Simulation summary

We ran HSE06 on the (001) facet of orthorhombic Ba$_2$CaS$_3$ [Immm] (film thickness 13.0 Å) and found that its surface energy is 0.64 J/m².
We ran HSE06 on the (110) facet of tetragonal RuPt$_5$Pd$_4$ [P4/mmm] (film thickness 5.8 Å) and found that its density of states within about 0.2 eV of the Fermi level is 0.765 states/eV per atom.
When trigonal Na$_2$BaMgP$_2$O$_8$ [P-3] is calculated with TM, the calculated widest gap near the Fermi level is 5.250 eV and the calculated gap between filled and empty levels is 5.250 eV.
When the (11-20) surface of Ni3N [P6322] (6.8 Å film) is calculated with HSE06, the calculated band gap is 0.00 eV.
We ran r2SCAN on SrZn2 [P63/mmc] (remark: doubtful: it includes the strain energy of another functional's geometry) and found that its energy of formation is -0.19 eV per atom.
When the (110) facet of tetragonal W$_2$MoGe$_3$Si$_3$ [I4mm] (film thickness 9.2 Å) is calculated with PBEsol, the density of states within about 0.2 eV of the Fermi level is 0.531 states/eV per atom.
When the (100) facet of melilite-type Ba$_2$CuGe$_2$O$_7$ (film thickness 8.5 Å) is calculated with PBEsol+U (remark: doubtful: it includes the strain energy of another functional's geometry), the surface energy is 1.53 J/m².
When the (11-20) facet of rhombohedral Ag$_5$Al$_3$ [R3m] (film thickness 7.3 Å) is calculated with r2SCAN+D3(BJ)-ATM, the work function is 4.27 eV.
We ran PBEsol on the (100) facet of tetragonal V$_8$Cr [I4/mmm] (film thickness 13.3 Å) and found that its surface energy is 2.74 J/m².
We ran HSEsol on the (110) facet of full-Heusler caesium potassium antimonide (film thickness 6.0 Å) and found that its calculated smallest direct gap is 0.564 eV. As measured, CsK2Sb (cubic, AlCu2Mn type, Fm-3m) has a band gap of 1.0 eV (p-type).
When the (10-10) facet of trigonal PtNi$_5$ [P-3m1] (film thickness 8.9 Å) is calculated with r2SCAN, the density of states within about 0.2 eV of the Fermi level is 1.004 states/eV per atom, the spin polarisation near the Fermi level is -66.66 % and the largest spin moment on one atom is 1.025 μB.
We ran r2SCAN on a neutral Si vacancy (site 1 of 8) in Sn3Ge3Si8 [P1] (42-atom cell, from the pure elements) (remark: doubtful: it includes the strain energy of another functional's geometry) and found that its defect formation energy is 3.44 eV.
We ran HSE06 on niobium replacing zirconium (Nb$_{Zr}$) in rhombohedral ZrWTi$_3$C$_5$ [R3m] (site fraction 1/4) and found that its density of states within about 0.4 eV of the Fermi level is 0.203 states/eV per atom.
When selenium replacing tellurium (Se$_{Te}$) (site 2 of 2) in trigonal Sn$_2$AsTe [P-3m1] (site fraction 1/9) is calculated with HSE03, the density of states within about 0.4 eV of the Fermi level is 0.408 states/eV per atom.
When monoclinic Hf$_3$TaS$_2$Te$_3$Se$_3$ [Pm] is calculated with LDA (remark: doubtful: it includes the strain energy of another functional's geometry), the energy of mixing from Hf3TaS2Se6 and Hf3TaS2Te6 in the P2/m structure is 8.402 meV/atom.
We ran r2SCAN on gold replacing niobium (Au$_{Nb}$) (site 2 of 2) in 1T''-niobium(IV) telluride (site fraction 1/9) and found that its lattice constant a is 15.12 Å, its lattice constant b is 3.742 Å, its lattice constant c is 9.487 Å, its mean distance from the doped site to its 6 nearest neighbours is 2.767 Å and its change in volume per atom is 1.264 %.
When tin replacing aluminum (Sn$_{Al}$) in tetragonal WFe$_2$Al [P4/mmm] (site fraction 1/8) is calculated with rVV10 (remark: doubtful: it includes the strain energy of another functional's geometry), the substitution energy is 1.85 eV.
We ran BEEF-vdW on neutral antisite lanthanum on the aluminum sublattice (La$_{Al}$) (4-fold site) in tetragonal La$_2$Pt$_4$Al$_3$Sn [P-4m2] (30-atom supercell) and found that its density of states within about 0.4 eV of the Fermi level is 0.602 states/eV per atom.
We ran r2SCAN on gold replacing lead (Au$_{Pb}$) in orthorhombic lead(II) zirconate (PbZrO$_3$) [Imma] (site fraction 1/8) and found that its lattice constant a is 5.849 Å, its lattice constant b is 8.183 Å, its lattice constant c is 5.870 Å, its mean distance from the doped site to its 5 nearest neighbours is 2.679 Å and its change in volume per atom is -0.736 %.
When orthorhombic ZnAg$_2$SiS$_4$ [Fmm2] is calculated with PET-MAD-S 1.6 (machine-learned potential), the volume is 20.8 Å³ per atom.
When hafnium replacing lanthanum (Hf$_{La}$) in orthorhombic lanthanum gallium oxide [Pnma] (site fraction 1/8) is calculated with r2SCAN, the lattice constant a is 5.555 Å, the lattice constant b is 7.814 Å, the lattice constant c is 5.491 Å, the mean distance from the doped site to its 8 nearest neighbours is 2.359 Å and the change in volume per atom is 0.775 %.
We ran rVV10 on tantalum replacing niobium (Ta$_{Nb}$) in triclinic NbReS$_4$ [P-1] (site fraction 1/6) (remark: doubtful: the cells may differ in a second way, such as a distortion that only some of them made, so their differences needn't come from the stated change) and found that its density of states within about 0.4 eV of the Fermi level is 0.364 states/eV per atom.
We ran HSE12s on hexagonal Y$_3$InN$_2$ [P6$_3$/mmc] and found that its density of states within about 0.4 eV of the Fermi level is 0.292 states/eV per atom.
When a neutral vanadium-site vacancy (v$_{V}$) (site 1 of 2) in monoclinic V$_3$Mo$_5$N$_8$ [P2/m] (supercell size: 32 atoms, reference: pure elements) is calculated with r2SCAN+rVV10, the defect formation energy is 1.82 eV.